| Crystal | System | Theory | Remark | Result |
|---|---|---|---|---|
| one F atom replacing one O atom in amorphous In-Zn oxide (In:Zn atomic ratio 1:2) | at an O site originally bonded to In at 2.11 Å, In at 2.13 Å, In at 2.26 Å, In at 2.32 Å | DFT (r2SCAN) | a learned potential made the glass; not checked against measurements; one site in one model; includes a lasting rearrangement of the glass | reaction energy for filling the oxygen vacancy with ½F2 (charge state 0 → +1, Fermi level at the CBM, negative if favorable) -4.57 eV; reaction energy for filling the oxygen vacancy with ½F2 (charge state +2 → +1, Fermi level at the CBM, negative if favorable) -4.41 eV |
| O-site F dopant in a-InGaZnO4 | at an O site originally bonded to Ga at 1.85 Å, Zn at 2.05 Å, In at 2.16 Å, In at 2.55 Å | HSE06 (relaxed in HSE06) | a learned potential made the glass; not checked against measurements; one site in one model | reaction energy for filling the oxygen vacancy with ½F2 (charge state 0 → +1, Fermi level at the CBM, negative if favorable) -4.63 eV; reaction energy for filling the oxygen vacancy with ½F2 (charge state +2 → +1, Fermi level at the CBM, negative if favorable) -4.67 eV |
| Cl occupying the oxygen site in amorphous 2:3:1 In-Ga-Zn oxide | at an O site originally bonded to Ga at 1.88 Å, Ga at 2.02 Å, Zn at 2.12 Å, In at 2.22 Å | DFT (r2SCAN) | a learned potential made the glass; not checked against measurements; one site in one model | reaction energy for filling the oxygen vacancy with ½Cl2 (charge state 0 → +1, Fermi level at the CBM, negative if favorable) -2.02 eV; reaction energy for filling the oxygen vacancy with ½Cl2 (charge state +2 → +1, Fermi level at the CBM, negative if favorable) -1.18 eV |
| Cl on O's site in amorphous Ga-Zn oxide (Ga:Zn = 5:1) | at an O site originally bonded to Ga at 1.84 Å, Ga at 1.92 Å, Ga at 1.96 Å | HISS | a learned potential made the glass; not checked against measurements; one site in one model | reaction energy for filling the oxygen vacancy with ½Cl2 (charge state 0 → +1, Fermi level at the CBM, negative if favorable) -1.25 eV; reaction energy for filling the oxygen vacancy with ½Cl2 (charge state +2 → +1, Fermi level at the CBM, negative if favorable) -2.23 eV |
| one Cl atom replacing one O atom in amorphous In-Ga oxide (In:Ga atomic ratio 1:5) | at an O site originally bonded to Ga at 1.83 Å, Ga at 1.95 Å, Ga at 1.95 Å | HSE06 (relaxed in HSE06) | a learned potential made the glass; not checked against measurements; one site in one model | reaction energy for filling the oxygen vacancy with ½Cl2 (charge state 0 → +1, Fermi level at the CBM, negative if favorable) -2.09 eV; reaction energy for filling the oxygen vacancy with ½Cl2 (charge state +2 → +1, Fermi level at the CBM, negative if favorable) -2.15 eV |
| F occupying the oxygen site in amorphous 3:1:1 In-Ga-Zn oxide | at an O site originally bonded to In at 2.12 Å, In at 2.24 Å, In at 2.34 Å, In at 2.37 Å | HISS | a learned potential made the glass; not checked against measurements; one site in one model; a lower form of another sort isn't counted | reaction energy for filling the oxygen vacancy with ½F2 (charge state 0 → +1, Fermi level at the CBM, negative if favorable) -4.68 eV; reaction energy for filling the oxygen vacancy with ½F2 (charge state +2 → +1, Fermi level at the CBM, negative if favorable) -4.08 eV |
| Cl on O's site in amorphous In-Ga oxide (In:Ga = 1:1) | at an O site originally bonded to Ga at 2.02 Å, In at 2.09 Å, In at 2.17 Å, In at 2.33 Å | hybrid DFT (HSE06) | a learned potential made the glass; not checked against measurements; one site in one model | reaction energy for filling the oxygen vacancy with ½Cl2 (charge state 0 → +1, Fermi level at the CBM, negative if favorable) -0.72 eV; reaction energy for filling the oxygen vacancy with ½Cl2 (charge state +2 → +1, Fermi level at the CBM, negative if favorable) -2.18 eV |
| one N atom replacing one O atom in amorphous Ga-Zn oxide (Ga:Zn atomic ratio 1:5) | at an O site originally bonded to Ga at 1.80 Å, Ga at 1.82 Å, Zn at 1.96 Å | hybrid DFT (HSE06) | a learned potential made the glass; not checked against measurements, and a related check on crystals missed; one site in one model | reaction energy for filling the oxygen vacancy with ½N2 (charge state 0 → -1, Fermi level at the CBM, negative if favorable) 0.38 eV; reaction energy for filling the oxygen vacancy with ½N2 (charge state +2 → -1, Fermi level at the CBM, negative if favorable) -1.25 eV |